{"formula": "VNbO5", "sg": "P4/nmm", "case": "conduction-band electrons", "xc": "HSE06 with spin–orbit coupling", "Seebeck coefficient at 300 K (doping 1e+18 per cm³) [μV/K]": -581, "Seebeck coefficient at 300 K (doping 1e+19 per cm³) [μV/K]": -384, "Seebeck coefficient at 300 K (doping 1e+20 per cm³) [μV/K]": -196, "Seebeck coefficient at 300 K (doping 1e+21 per cm³) [μV/K]": -47}
{"formula": "AgBF4", "sg": "Pnma", "xc": "r2SCAN", "formation energy [eV per atom]": -2.52}
{"formula": "cubic Pt3Zr", "xc": "PBEsol with spin–orbit coupling", "phonon-limited resistivity at 300 K [μΩ cm]": 12.0}
{"formula": "γ-MoCuO4", "sg": "P-1", "xc": "r2SCAN and HSE06", "electronic permittivity": 4.41, "ionic permittivity": 7.13, "refractive index": 2.10, "birefringence": 0.315, "reflectance below the gap": 0.126, "electronic polarisability [Å³ per formula unit]": 9.71}
{"formula": "ordered MoSe1.5S0.5", "sg": "P-6m2", "xc": "r2SCAN+rVV10", "spontaneous polarisation [μC/cm²]": 0.0}
{"formula": "Al3O3(PO4)", "sg": "R3m", "xc": "r2SCAN", "highest phonon frequency [cm-1]": 1275, "highest longitudinal phonon frequency at gamma [cm-1]": 1275, "mean phonon frequency [cm-1]": 526, "Debye temperature of the mean phonon frequency [K]": 1010, "widest phonon gap [cm-1]": 126, "zero point energy [meV/atom]": 97.9}
{"formula": "MoSrF6", "sg": "P-1", "xc": "r2SCAN+U", "isochoric specific heat at 298 K [J/(g K)]": 0.566}
{"formula": "CoZnON", "sg": "P4/nmm", "case": "at 300 kelvin", "xc": "r2SCAN", "frequency below which heat is carried (50%) [cm-1]": 63, "frequency below which heat is carried (90%) [cm-1]": 203}
{"formula": "ordered Mg0.5Cd0.5Se0.5S0.5", "sg": "P3m1", "case": "at 300 kelvin", "xc": "r2SCAN+rVV10", "lattice thermal conductivity [W/(m K)]": 9.1, "isotopically pure lattice thermal conductivity [W/(m K)]": 9.4, "lattice thermal conductivity in 100 nm grains [W/(m K)]": 5.4, "lattice thermal diffusivity [mm²/s]": 6.0, "isochoric heat capacity [MJ/(m³ K)]": 1.51, "heat capacity weighted anharmonic linewidth percent of frequency": 1.5}
{"formula": "InAgTe2", "sg": "P-4m2", "xc": "HSE06 with spin–orbit coupling", "undoped Seebeck coefficient (a, 300 K) [μV/K]": -518, "undoped Seebeck coefficient (a, 600 K) [μV/K]": -280, "undoped Seebeck coefficient (a, 900 K) [μV/K]": -196, "undoped Seebeck coefficient (c, 300 K) [μV/K]": -582, "undoped Seebeck coefficient (c, 600 K) [μV/K]": -288, "undoped Seebeck coefficient (c, 900 K) [μV/K]": -196}
{"formula": "HgCdO2", "sg": "C2/m", "xc": "r2SCAN", "formation energy [eV per atom]": -0.85}
{"formula": "Ti2PbO5", "sg": "Pmmn", "xc": "r2SCAN", "strongest Raman line [cm-1]": 865, "strongest Raman line percent of area": 28, "strongest Raman line efficiency [×10⁻⁹ per cm per sr]": 710, "total Raman efficiency [×10⁻⁹ per cm per sr]": 2600, "mean electronic permittivity": 4.84}